Simulation summary

optB88-vdW gives Y4Hf3ZrPb4 [C2/m] (remark: doubtful: it includes the strain energy of another functional's geometry) a formation enthalpy of -0.3 eV atom⁻¹.
SOGGA gives CaMn2NAs [Cmcm] (remark: doubtful: it includes the strain energy of another functional's geometry) a formation enthalpy of -0.7 eV atom⁻¹.
LDA predicts that HfRhPdCu [Pmmm] (remark: doubtful: it includes the strain energy of another functional's geometry) has a formation enthalpy of -0.7 eV atom⁻¹.
GGA-PBEsol predicts that YCuBC [#129] has a formation enthalpy of -0.4 eV atom⁻¹.